Calculations on interstitial As at the Σ5 (210)[001] symmetric tilt grain boundary in diamond-cubic Si (charge 0, one solute atom per 0.99 nm²) with r²SCAN (remark: not checked against measurements) yield an impurity segregation energy at the preferred site with respect to an interstitial position in bulk Si (negative = exothermic) of -1.78 eV.